At the HSE06@PBE level, a sheet of SnHfS4 shows an IP of 7.1 eV. At the DFT-LDA level, a sheet of WMoTe4 shows an IP of 5.0 eV. At the r2SCAN meta-GGA level, a 2D form of AlCl3 (in-plane strain: +3%, biaxial) shows an IP of 8.4 eV. According to HSE06+D3(BJ), a 2D form of ordered Sn0.5Ge0.5S2 (at the lattice parameters of SnGeSe4) has an IP of 7.5 eV.